Crystal, System, Method, Remark, log10 uptake rate ratio (H-terminated Si/SiO2) at 400 °C, log10 uptake rate ratio (H-terminated Si/SiO2) at 500 °C, log10 uptake rate ratio (H-terminated Si/SiO2) at 600 °C
H-passivated Si(100)-2×1 surface (one H per dimer atom) relative to amorphous SiO2 with 4.1 OH groups per nm², "initial uptake of SiH4 with no inhibitor, precursor pressure of 10 Pa", transition-state theory on optB88-vdW//r2SCAN+rVV10 (no better than guessing on published processes), "r2SCAN+rVV10 missed its lab check on sticking probabilities; first steps on ideal surfaces, not a film's selectivity; one patch of a glass that a learned potential made; the slab has a lower form; this approach missed its lab check on selectivity", -6.0, -5.0, -4.4